Calculated properties

| formula | space group | case | method | formation energy [eV atom⁻¹] |
|---|---|---|---|---|
| chalcopyrite BeCN$_2$ | I$\bar{4}$2d, #122 | - | r²SCAN | -0.47 |
| ZnGaN$_2$ | P3m1, #156 | spin-restricted | r²SCAN | -0.29 |